Simulation summary

## Cs3 F8 U1 [P6_3mc, #186]
r2SCAN+U shifted to the HSE06 gap results
n$_{⊥c}$ (λ = 589 nm): 1.55
n$_{c}$(589 nm): 1.56

## Nb6InSn [Amm2]
r2SCAN results
unscreened Drude plasma frequency ħω_p: 2.99 eV
lowest unscreened intraband plasma energy over electric-field directions: 2.35 eV
ħω of the lowest plasmon: 19.48 eV
solar absorptance at zero transmittance: 41 %
visible transmittance T$_{vis}$ at a film thickness of 10 nm: 20 %
energy width ΔE of the hyperbolic window: 0.00 eV

## La$_{2}$Ir$_{3}$Si [R$\bar{3}$m, no. 166]
r2SCAN results
optical dielectric constant (real part, 633 nm): -0.68
imaginary part of the relative permittivity at 633 nm: 22

## Ba$_{2}$YGeS$_{5}$ [Cmc2$_{1}$, no. 36]
r2SCAN+rVV10 results
ħω_p: 2.35 eV
v$_{F}$,rms: 12.1 ×10⁵ m/s
electrical resistivity times electron MFP: 107 ×10⁻¹⁶ Ω m²
smallest intraband plasma frequency: 0.10 eV
Drude plasma energy (maximum over directions): 4.07 eV
ρ × λ (best axis): 35.7 ×10⁻¹⁶ Ω m²